DFT results

Within DFT-r2SCAN, an O atom (bonded to 2 In and 2 Zn; 3.79 Å from the defect) at an O vacancy holding one H (charge +1; as H on metal; the missing O was bonded to 1 In and 3 Zn; nearest metals Zn at 2.0 Å, Zn at 2.1 Å, In at 2.4 Å, Zn at 2.8 Å and Zn at 3.4 Å) in a-InZnO (In:Zn = 1:3) (remark: not checked against measurements; a learned potential made the glass; without the cell's charged background, about 0.2 eV higher per unit of positive charge; with the core hole its sign may differ) is found to have an initial-state O 1s core-level binding energy shift relative to the O average in the defect-free film of -0.57 eV and a defect-induced initial-state shift in the O 1s binding energy of the same atom of 0.04 eV.

Within RPBE//rev-vdW-DF2, the reaction SiBr3I* → SiBr3* + I* on Mo/Si-terminated tetragonal MoSi2(110) (remark: the barrier may be too low, as DFT didn't follow the whole path) is found to have a forward activation barrier from the adsorbed reactant of 0.29 eV and a saddle-point energy with respect to the gaseous reactant of -0.86 eV.

Within r2SCAN + T-matrix and Boltzmann transport, substitutional manganese on the zinc site (Mn_{Zn}) in IGZO [R3m, rhombohedral] (modeled as ordered, 1 x 10^20 defects per cm^3 of charge +3 and 2 unpaired spins, ignoring phonon scattering by free carriers, mean over all directions) (remark: this method missed its lab check on dopants that give free carriers; the defect's scattering is probably a little low; leaves out scattering by the defect's spin or reorientation; the real, disordered material conducts heat much less well) is found to have a lattice thermal conductivity κ_L at 300 K for a boundary mean free path of 20 nm of 4.29 W/(m K), a lattice thermal conductivity κ_L at 300 K for a boundary mean free path of 100 nm of 6.61 W/(m K) and a lattice thermal conductivity κ_L at 300 K for a boundary mean free path of 1000 nm of 10.6 W/(m K).

N2 adsorbed on the Ru(0001) surface precovered with 9.8 × 10^14 O atoms/cm² (supercell area of 1.02 nm²) was studied in rev-vdW-DF2, where its minimum adsorbate–surface N–Ru distance equals 2.01 Å and its internal N-N bond length of the adsorbate equals 1.11 Å.

Si-O bond breaking by acid hydrolysis (H3O⁺, aqueous) in the Si(CH3)(OH)2-OSiH3 cluster model of a low-dielectric-constant organosilicate (microsolvated with 1 extra H2O, 1 mol·L⁻¹ etchant, associative (via adduct)) was studied in ωB97M-V/C-PCM//B3LYP-D4 (remark: this method missed its lab check; the change with temperature is unreliable; with so few waters the barrier may be far off), where its log10 of the pseudo-first-order Eyring rate constant per bond in s⁻¹ at 80 °C and 1 mol/L etchant equals 1.7 and its log10 of the pseudo-first-order Eyring rate constant per bond in s⁻¹ at 160 °C and 1 mol/L etchant equals 2.4.

Within ωB97M-V/SMD//B3LYP-D4, the TS for cleavage of the Hf-O bond of the HfO2 cluster model HfF3-OHf(OH)3 by acid hydrolysis with aqueous H3O⁺ (3 further explicit waters, etchant at 1 mol/L, hydrolysis; at this point: Hf-O breaks) is found to have a Hf–O(leaving group) Wiberg bond index of 0.07, an IAO charge on the central Hf atom of 1.97 e and a leaving O atom charge (IAO) of -0.68 e.

Within transition-state theory with Eckart tunneling on ωB97M-V//ωB97X-D3(BJ), the gas-phase formation of SiClF3 and TiCl3F from SiF4 and TiCl4 via ligand exchange (remark: not checked against measurements) is found to have a log10 of the reaction efficiency k/k_coll at 100 °C in the high-pressure limit of -17.3, a log10 of the reaction efficiency k/k_coll at 200 °C in the high-pressure limit of -14.6, a log10 of the reaction efficiency k/k_coll at 300 °C in the high-pressure limit of -12.8 and a log10 of the reaction efficiency k/k_coll at 400 °C in the high-pressure limit of -11.6.

An O atom (bonded to 1 Si at 1.69 Å and 3 Hf at 2.28 to 2.50 Å; bonded to the added Si; 4.2 Å into the monoclinic HfO2(010) from the electrode's outer plane) at Si on Hf's site (3.6 Å into the monoclinic HfO2(010) from the electrode's outer plane) in a stack of stack of HfO2 (monoclinic, (010) orientation) between TiN(001) electrodes with its oxygen content raised by 3.7 atoms/nm² was studied in r2SCAN ΔSCF (remark: atoms' shifts narrowly missed their lab check; one small model of the interface; includes a wider rearrangement of the stack; the shift's zero is unsure by a few tenths of an eV), where its BE(O 1s) − mean BE(O 1s in defect-free monoclinic HfO2(010), 3–5.5 Å from the metal) equals 0.90 eV.

an intermediate of the gas-phase ligand exchange Sc(MeCp)3 + Al(CH3)3 → Sc(MeCp)2(CH3) + Al(MeCp)(CH3)2 (singlet state, old and new bonds both present) was studied in PW6B95-D3(BJ)//ωB97X-D3(BJ) (remark: not checked against measurements), where its enthalpy relative to the separated reactants at 298 K equals -49.6 kJ/mol.

Within DFT-r2SCAN, a Zn atom (bonded to 4 O at 2.00 to 2.05 Å) in amorphous Ga-Zn oxide (Ga:Zn = 1:2) (defect-free, quenched sample 7) (remark: such values missed their lab check; a learned potential made the glass) is found to have a C_Q(⁶⁷Zn) of -18.5 MHz and an EFG asymmetry parameter η of 0.14.

Si on C's site near the interface of Al2O3 on 4H-SiC(0001) (0.5 Å into the 4H-SiC from interface 2, the C face, (000-1), of 4H-SiC against Al2O3, at a site bonded to 1 O + 3 Si) was studied in HISS (remark: one site in one model; involves a charge that breaks a bond of the interface's own; the same calculation in HSE06 missed its lab check), where its Fermi level above the 4H-SiC VBM at which charge states 0 and -2 have equal formation energy equals 1.94 eV.

Within r2SCAN+rVV10, a shorted capacitor of tetragonal (P4mm) PbZr0.5Ti0.5O3 (001) between Ni(001) electrodes (17 cation planes thick, ending in PbO, ordered alloy, fcc Ni strained to fit the film, single domain) (remark: not checked against measurements) is found to have an electrode ε_2 (lower principal value, matched to film, tensile +) of 2.8 % and a first principal strain ε_1 of the electrode lattice-matched to the film (tension positive) of 2.8 %.